Calculated properties

LaFeGe3 (I4mm); PBEsol+DMFT; largest persistent d-electron local moment in the paramagnet 0.254 Bohr magnetons; largest unscreened (instantaneous) d-shell local moment 1.721 Bohr magnetons; quasiparticle mass enhancement 1/Z 1.268